Simulation summary

1. (2×1)-reconstructed silicon (100) surface with one fluorine atom bonded to each dimer atom, one impact of a neutral 75 eV Ar atom, incident along the normal, aimed at a point 0.1 Å from the middle of the widest gap between the top atoms, on a line that passes 1.89 Å from Si 1.2 Å below the top and 0.15 Å from Si 2.5 Å below the top, slab at 0 K: r²SCAN molecular dynamics (remark: one trajectory, not a mean) minimum projectile–F distance along the trajectory 2.70 Å, minimum projectile–Si distance along the trajectory 1.27 Å, maximum Si recoil energy in the slab 60.13 eV, maximum F recoil energy in the slab 0.18 eV